First-principles data

Calculations on interstitial H in amorphous In-Sn-Zn oxide (In:Sn:Zn = 4:1:1) (18 sampled sites that can trap electrons, Fermi level at the conduction band minimum) with HISS (remark: a learned potential made the glass; not checked against measurements) yield a fraction of sites with thermodynamically stable charge state +1 of 100 %.
With DFT-PBEsol, we obtain for a single W adatom on Zr(0001) (remark: the same calculation in r2SCAN+rVV10 missed its lab check on metal adatoms; functionals disagree on its spin) an adatom adsorption energy E_ads (gas-phase atom as zero, negative if bound) of -6.413 eV.
Calculations on the reaction Ru(C2H5)Cp(CO)2* + O* → Ru(cyclo[CCHCHCHCH])(C2H5)(CO)2* + OH* on Ru(0001) precovered with 7.5 O per nm² (1.59 nm² cell) with harmonic transition-state theory on RPBE//rev-vdW-DF2 (remark: an adsorbed state may be short-lived; may be too fast, as any rise to the separated fragments isn't counted) yield a common logarithm of the rate constant of the forward reaction in s⁻¹ per site, at 200 °C and unit coverages of 2.2, a common logarithm of the rate constant of the forward reaction in s⁻¹ per site, at 300 °C and unit coverages of 4.0 and a common logarithm of the rate constant of the forward reaction in s⁻¹ per site, at 400 °C and unit coverages of 5.3.
With r2SCAN on HSE06 geometries, we obtain for a F–Sn defect pair (F_O–Sn_Hf) in monoclinic hafnium oxide (charge 0, spin 1/2, on the O site with 3 Hf at a mean 2.08 Å, about C1 symmetry, nucleus: Sn with 5 O at 2.05 to 2.32 Å and 1 F at 2.34 Å, part of the defect and with the most spin) (remark: this charge is never the stable one; the isotropic part lacks core polarization) an isotropic ¹¹⁹Sn hyperfine coupling constant A_iso of -26713 MHz and an anisotropic part (A∥ − a)/2 of the ¹¹⁹Sn hyperfine interaction of -92.1 MHz.
Calculations on a Ga atom (in C2H6Ga; bonded to 2 C, and to 2 O of the surface) of the adsorbed product of the step O-H* + GaMe3 → O-GaMe2* + CH4 on hydroxylated monoclinic ZrO2(-111), with 4.5 bridging OH per nm² (coverage 0.75 per nm²) with r2SCAN+rVV10 (remark: the product may have lower forms) yield a length of the shortest gallium–carbon bond of 1.97 Å, a d_max(Ga–C) of 1.98 Å, a closest Ga–O contact distance to the surface of 1.86 Å, a distance from Ga to the farthest surface O atom bonded to it of 2.00 Å and a height above the topmost non-hydrogen atom of the adsorbate-free surface of 0.9 Å.
With PBEsol ΔSCF on r2SCAN geometries, we obtain for a B–Mg defect pair (B_N–Mg_B) in h-boron nitride (at the measured lattice, charge +1, atom: B with 2 N at 1.45 to 1.46 Å, 1.5 Å from the defect) (remark: such values missed their lab check, which had only other elements) a B 1s core-level shift (CLS) referenced to the ideal bulk crystal of -0.15 eV.
Calculations on interstitial I (I_i) diffusion in nickel monosilicide (space group Pnma) (in its equilibrium configuration I kicks out a host Si atom and occupies its site) with DFT-r2SCAN (remark: not checked against measurements; the lowest interstitial has a host atom off its site, which may take a high barrier to reach; the small cell strains the interstitial, raising its energy; the small cell strains the saddle, raising its energy) yield a diffusion barrier along [010] without ZPE correction of 2.22 eV and a zero-point-corrected activation energy for migration in the [010] direction of 2.21 eV.
With r2SCAN+rVV10, we obtain for SnGeSeTe in SnS-type monolayer form, Ge and Te up, Sn and Se down (fixed-lattice homogeneous switching, at the TS) (remark: not checked against measurements) a Sn–Te interatomic distance around Sn with 5 nearest neighbours of 2.88 Å, a smallest Sn-Se separation for Sn atoms having 5 neighbors of 2.91 Å, a longest Sn–Se contact around Sn in 5-fold coordination of 3.23 Å, a Ge–Se interatomic distance around Ge with 5 nearest neighbours of 2.49 Å, a smallest Ge-Te separation for Ge atoms having 5 neighbors of 2.92 Å and a longest Ge–Te contact around Ge in 5-fold coordination of 3.24 Å.
Calculations on silicon carbide (space group F-43m) (biaxial tension, εxx = εyy, σzz = 0, z ⊥ (111)) with DFT-PBEsol yield an average in-plane true stress at 12% biaxial strain of 41.3 GPa, an average in-plane true stress at 14% biaxial strain of 43.8 GPa, an average in-plane true stress at 16% biaxial strain of 45.4 GPa, an average in-plane true stress at 18% biaxial strain of 46.3 GPa, an average in-plane true stress at 20% biaxial strain of 46.6 GPa and an average in-plane true stress at 22% biaxial strain of 46.3 GPa.
With HSE06 ΔSCF on r2SCAN+rVV10 geometries, we obtain for a C atom (in a molecule with no bond to the surface; bonded to 3 H and Si; C-Si 1.90 Å) of intact adsorbed SiMe4 on clean amorphous InGaZnO4 (θ = 0.86 nm⁻²) (remark: not checked against measurements; one small patch, and a learned potential made the glass) a core-level C 1s binding-energy shift (relative to C bonded to 3 H and Si in gaseous SiMe4) of 0.60 eV.
Calculations on the first transition state in the aqueous cleavage of the In-N bond of In(OH)2(H2O)-NHIn(OH)2(H2O) (a cluster model of InN) by H2O2 (keeping its O-O bond) (3 further explicit waters, etchant at 1 mol/L, a path on which the metal first binds the new group; at this point: In-O forms and H transfer) with B3LYP-D4/C-PCM yield a magnitude of the imaginary vibrational frequency of 710 cm-1, a length of the partially formed In-O bond of 2.396 Å and a bond angle between the attacking and departing groups of 80 °.
With HSE06 ΔSCF on r2SCAN+rVV10 geometries, we obtain for an F atom (in C5HCuF6O2; bonded to C; one of 6 alike) of the adsorbed product of the step O-H* + Cu(hfac)2 → O-Cu(hfac)* + Hhfac on α-cristobalite SiO2(101) with 4.9 single silanols per nm² (coverage 0.61 per nm²) (remark: its lab check passed, but had no case like this; the product may have lower forms) a F 1s binding energy (referenced to the vacuum level of the adsorbate-free surface, calibrated to one measured line) of 694.33 eV.
With LDA on r2SCAN+rVV10 geometries, we obtain for an unsupported 6-cation-layer Hf0.5Zr0.5O2 (001) slab cleaved from the antipolar Pbca phase (top and bottom each with 2 NH instead of O per 53 Å² cell, alternating atomic layers of Hf and Zr, (hkl) in the 10.0 × 5.2 × 5.1 Å setting) (remark: not checked against measurements; the bare film is only metastable) a ΔE per O → NH substitution vs. the bare slab (NH3 in, H2O out, negative if favorable) of 0.946 eV.
Calculations on Mg on Al's site in α-Al2O3 (space group R-3c) (net spin 1 μB at charge 0 and 0 μB at charge -1) with DD-r2SCAN yield a mass-weighted displacement ΔQ between charge states 0 and -1 of 1.72 amu^½ Å and a peak atomic displacement for the 0/-1 charge-state pair of 0.17 Å.
With r2SCAN+rVV10, we obtain for Co_4 on Si(111):CH3, one CH3 per outermost Si atom (lowest in energy among the flat-lying isomers) (remark: may include a change of the surface itself; an atom lies within the surface; the lowest form lies wholly beneath the top layer; its magnetic state differs between methods; the flat form isn't level) a minimum distance to surface Si atoms of 2.24 Å, a net Bader charge of the cluster of -1.01 e and a cluster–support adhesion energy, E_adh (gas-phase cluster fixed in the adsorbed geometry as reference, positive for binding) of 10.92 eV.
With HSE06 on r2SCAN geometries, we obtain for an O atom (bonded to 4 In; 2.84 Å from the defect) at an O vacancy (charge +2; the missing O was bonded to 3 In; nearest metals In at 2.4 Å, In at 2.5 Å, Zn at 2.8 Å, In at 3.2 Å and In at 3.4 Å) in amorphous In-Zn oxide (In:Zn = 2:1) (remark: such values missed their lab check; a learned potential made the glass) an electric quadrupole coupling constant C_Q of the O-17 nucleus of 3.90 MHz.
Calculations on a lone Sb adatom at a step of Ag(100) whose edge runs along a close-packed row with RPBE yield a step attachment energy at the ascending step edge, relative to the terrace (negative if bound to the step) of -0.074 eV.
Calculations on the ligand transfer F* + Si(CH3)4 → CH3* + SiF(CH3)3, which hands CH3 to a top Sn atom (originally bonded to 5 O and 1 F) on fluorinated rutile SnO2(110) surface with F coverage of 9.3 nm⁻² (periodic surface cell, 1.29 nm² in area) with rev-vdW-DF2//r2SCAN+rVV10 (remark: r2SCAN+rVV10 missed its lab check on barriers; a higher saddle may lie on the way; a lower path may exist; sensitive to the slab's thickness; the product has a lower form) yield an overall activation energy with desorption included, taken as the largest climb from any state to a later one of 1.27 eV.
With DFT-r2SCAN, we obtain for an O atom (bonded to 1 In and 2 Ga; 2.55 Å from the defect) at an O vacancy with one H 2.3 Å away (charge -1; as H on metal; the missing O was bonded to 1 In and 3 Ga; the metals nearest to the vacant site are Ga at 1.6 Å, Ga at 1.7 Å, Ga at 2.3 Å, In at 2.7 Å and Ga at 3.3 Å) in a-InGaO (In:Ga = 1:2) (remark: not checked against measurements; a learned potential made the glass; metals trap two of the electrons, and in HSE06 such forms are almost never as stable as charge +1; without the cell's charged background, about 0.2 eV higher per unit of positive charge; with the core hole its sign may differ) an initial-state O 1s core-level shift (CLS) from the mean O binding energy in the defect-free film of -0.38 eV and an initial-state O 1s core-level binding energy shift relative to the same atom in the defect-free structure of -0.16 eV.
Calculations on the oxygen interstitial (O_i) in the vicinity of the Al2O3–4H-SiC(0001) interface (5.2 Å into the amorphous Al2O3 from interface 2, the C face, (000-1), of 4H-SiC against Al2O3, bonded to 2 Al at charge 0, bonded to 3 Al at charge -2, Fermi level at the VBM of 4H-SiC, against O2 molecules) with DFT-HSE06 (remark: one site in one model; its depth differs with its charge; not checked against measurements) yield a defect formation energy in charge state -2 of 1.02 eV.
Calculations on amorphous InGaZnO4 with one added Ta atom (electron chemical potential at midgap) with DFT-r2SCAN (remark: not checked against measurements; a learned potential made the glass; the cell was lower at charge +4, which isn't counted) yield a charge state with the lowest formation energy of 5 e.
With DFT-r2SCAN, we obtain for a Zn atom (bonded to 4 O; 3.70 Å from the defect) at an O vacancy with one H 2.1 Å away (charge +1; as H on metal; the missing O was bonded to 3 Ga; the metals nearest to the vacant site are Ga at 1.9 Å, Ga at 2.2 Å, Ga at 2.4 Å, Zn at 2.6 Å and Zn at 2.7 Å) in amorphous Ga-Zn oxide (Ga:Zn = 1:2) (remark: such values missed their lab check; a learned potential made the glass) a QCC C_Q for Zn-67 of 18.5 MHz and a ηQ of 0.15.
Calculations on an O atom (bonded to 3 In and 1 Ga; 3.68 Å from the defect) at an O vacancy (charge +2; the missing O was bonded to 3 In and 1 Ga; nearest metals In at 2.1 Å, Ga at 2.4 Å, In at 2.5 Å, In at 2.7 Å and Ga at 3.3 Å) in a-InGaO (In:Ga = 3:1) with DFT-r2SCAN (remark: not checked against measurements; a learned potential made the glass; without the cell's charged background, about 0.2 eV higher per unit of positive charge; with the core hole its sign may differ) yield an initial-state O 1s core-level shift (CLS) from the mean O binding energy in the defect-free film of 0.54 eV and an initial-state O 1s core-level binding energy shift relative to the same atom in the defect-free structure of -0.19 eV.
Calculations on the protonolysis reaction Rh(CH3O)F5(g) + CH3OH(g) → Rh(CH3O)2F4(g) + HF(g) with ωB97X-D3(BJ) (remark: spin-contaminated; a ground state's spin is unsure) yield an activation entropy relative to infinitely separated reactants at 298 K and 1 bar, quartet path of -131.0 J/(mol K) and a zero-point energy contribution to the activation enthalpy on the quartet path relative to isolated reactants of -10.1 kJ/mol.